Computed values

rhombohedral ordered InSe0.5S0.5 (space group R3m) | PET-MAD-S 1.6+D3(BJ) (machine-learned potential) | heat of formation: -0.7 eV per atom